First-principles data

Within PBE+D3(BJ), copper iodide (space group P3m1, trigonal) (ε_biax = +1% in the (0001) plane) is found to have a harmonic mean of the directional hole effective masses of 0.656 m₀, an energy relative to the unstrained structure of 1.196 meV/atom and an average in-plane normal stress (+ tensile, − compressive) of 0.767 GPa. In experiments on unstrained CuI (γ, F-43m), the hole mass is 1.4 m_e. BaSrZr2O6 (space group P4/mmm, tetragonal) (pressurized to 2 GPa) was studied in DFT (PBE) (remark: doubtful), where its harmonic mean of the directional hole effective masses equals 1.250 m₀. Within vdW-DF-cx, Rb4ZnHgCl8 (space group Pm, monoclinic) (remark: doubtful) is found to have a harmonic mean of the directional hole effective masses of 1.193 m₀. Within AM05, matlockite (PbFCl) (space group P4/nmm, tetragonal) (remark: doubtful) is found to have a harmonic mean of the directional hole effective masses of 0.920 m₀. Within WC, In5BN6 (space group R3, rhombohedral) (remark: doubtful: the gap is so narrow that the bands may be inverted) is found to have a harmonic mean of the directional hole effective masses of 0.694 m₀. Within BLYP, CsPt2S3 (space group R-3m, rhombohedral) is found to have a harmonic mean of the directional hole effective masses of 1.558 m₀. W2Mo2S3Te5 (space group Pm, monoclinic) (uniaxial strain ε = +1.5% along [100]) was studied in r2SCAN+D3(BJ), where its harmonic mean of the directional hole effective masses equals 1.584 m₀, its energy relative to the unstrained structure equals 2.263 meV/atom and its applied uniaxial stress (σ > 0 for tension) equals 2.160 GPa. ordered Zn0.25Mg0.75O (space group P4mm, tetragonal) was studied in r2SCAN+D3(BJ), where its harmonic mean of the directional hole effective masses equals 0.749 m₀. BrF3 (space group Cmc21) (-0.5% biaxial strain in the (001) plane) was studied in r2SCAN+D3(BJ), where its harmonic mean of the directional hole effective masses equals 2.078 m₀. Within DFT (PBEsol), In2GaAlAs3P (space group Cm, monoclinic) (ε_biax = +2.4% in the (001) plane) (remark: doubtful: the gap is so narrow that the bands may be inverted) is found to have a harmonic mean of the directional hole effective masses of 0.071 m₀. Within DFT (PBEsol), Pb2SnTiS6 (space group Amm2, orthorhombic) is found to have a harmonic mean of the directional hole effective masses of 1.457 m₀. ordered Si0.5Ge0.5 (space group P3m1, trigonal) (under +2.25% shear between [1-100] and [0001]) was studied in GFN1-xTB (tight binding) (remark: doubtful: the gap is so narrow that the bands may be inverted), where its harmonic mean of the directional hole effective masses equals 0.173 m₀.